DFT results

When Ti(Ba)⁰ (site 1 of 2) in barium titanium manganese oxide Ba3Ti2MnO9 (space group P-3m1, trigonal) (45-atom supercell) is calculated with DFT (PBEsol) (remark: doubtful: the moment doesn't fit the electron count, so bands are partly filled on this k-mesh), the theoretical largest gap near E_F is 1.074 eV and the theoretical energy gap between occupied and unoccupied states is 0.000 eV.

When Va(F)⁰ in barium manganese zinc fluoride BaMnZnF6 (space group P312, trigonal) (27-atom supercell) is calculated with GW (G₀W₀@r2SCAN), the theoretical largest gap near E_F is 3.340 eV and the theoretical energy gap between occupied and unoccupied states is 3.340 eV.

When Va(H)⁰ (site 2 of 5) in F4H5InNO (space group P-1, triclinic) (24-atom supercell) is calculated with hybrid DFT (HSE06) (remark: doubtful), the theoretical largest gap near E_F is 3.999 eV.

When Sr4PbSe5 (space group I4/m) is calculated with r2SCAN0, the theoretical largest gap near E_F is 3.948 eV and the theoretical energy gap between occupied and unoccupied states is 3.948 eV.

We ran SCAN on Li2FeAlO4 (space group Pmn21) and found that its theoretical largest gap near E_F is 2.536 eV and its theoretical energy gap between occupied and unoccupied states is 2.536 eV.

We ran r2SCAN0 on Va(Ge)⁰ (site 2 of 2) in C4Ge3Si (space group P-6m2, hexagonal) (32-atom supercell) (remark: doubtful: the moment doesn't fit the electron count, so bands are partly filled on this k-mesh) and found that its theoretical largest gap near E_F is 0.344 eV, its theoretical energy gap between occupied and unoccupied states is 0.000 eV, its total spin magnetic moment of the cell is 1.5 Bohr magnetons and its largest local spin magnetic moment μ_spin is 0.406 Bohr magnetons.

We ran PBEsol+D3(BJ) on Va(La)⁰ in barium magnesium lanthanum oxide BaMgLa2O5 (space group Immm, orthorhombic) (45-atom supercell) and found that its theoretical largest gap near E_F is 2.549 eV and its theoretical energy gap between occupied and unoccupied states is 0.000 eV.

When As substituting for Sb (site 4 of 4) in Ga2AlPSb2 (space group P1) (1 in 12) is calculated with HSE12s, the theoretical largest gap near E_F is 0.941 eV and the theoretical energy gap between occupied and unoccupied states is 0.941 eV.